compound, system, functional, remark, restoring force on the departing fragment at 109.08 fs [eV/Å], restoring force on the departing fragment at 139.98 fs [eV/Å], restoring force on the departing fragment at 170.22 fs [eV/Å], restoring force on the departing fragment at 207.82 fs [eV/Å], restoring force on the departing fragment at 246.99 fs [eV/Å]
"initially bare amorphous HfO2, with O replaced by 2 F at 0.8 per nm²", "recoil ejection of Hf from the surface, kick along the outward normal to the Hf atom, which has 5 Hf-O and 1 Hf-F bonds to the surface and lies 1.08 Å below the highest atom, 1.19 nm² cell at 0 K, one trajectory after a recoil of 19.77 eV, the departing fragment being the kicked atoms with any ligands that hung on them, less any that have broken away", r2SCAN molecular dynamics, a learned potential made the glass, 1.15, -2.65, 2.74, 1.19, 0.97